{"formula": "AlNb2Ta2V", "sg": "C2/m, No. 12", "xc": "WC", "remark": "doubtful: it includes the strain energy of another functional's geometry", "energy of mixing from Nb2V3Al and Nb2Ta3Al in the R-3m structure [meV/atom]": -6.625}